Simulation summary

Dy₂O₃(110) [Ia3̄] on a PbS(100) [Fm3̄m] substrate by r²SCAN+rVV10 → work of separation 0.81 J/m^2, smallest cross-interface atomic separation 2.31 Å, dipole potential step across the interface -1.22 eV
MgSiAs₂(001) [I4̄2d] on a BeTe(100) [F4̄3m] substrate, coincidence cell 2 by r²SCAN+rVV10 → work of separation 2.10 J/m^2, min. cross-interface atomic distance 2.23 Å, potential energy step across the interfacial dipole layer -1.16 eV
FePt(001) [P4/mmm] on a CdSe(100) [F4̄3m] substrate by r²SCAN+rVV10 (remark: this method failed a lab check: work of separation) → work of separation 2.31 J/m^2
B₄C(010) [Cm] on an AgInTe₂(110) [I4̄2d] substrate by r²SCAN+rVV10 → work of separation 1.72 J/m^2, smallest cross-interface atomic separation 2.13 Å, dipole potential step across the interface -0.36 eV
MoO₂(101̄) [P2₁/c] on a RuAs₂(010) [Pnnm] substrate by r²SCAN+rVV10 (remark: this method failed a lab check: work of separation) → work of separation 0.82 J/m^2
P4/mmm MnPd(101) on P63/mmc Hf(0001) by r²SCAN+rVV10 → work of separation 3.82 J/m^2, smallest cross-interface atomic separation 2.61 Å, ΔΦ (film relative to the substrate) 0.13 eV
WSe₂(0001) [P6₃/mmc] on an InI(010) [Cmcm] substrate by r²SCAN+rVV10 → work of separation 0.31 J/m^2, smallest cross-interface atomic separation 3.44 Å, dipole potential step across the interface 0.06 eV
Ta₂O₅(100) [C2/c] on a Gd₃GaO₆(110) [Cmc2₁] substrate by r²SCAN+rVV10 → work of separation 1.14 J/m^2, smallest cross-interface atomic separation 2.02 Å, dipole potential step across the interface 1.44 eV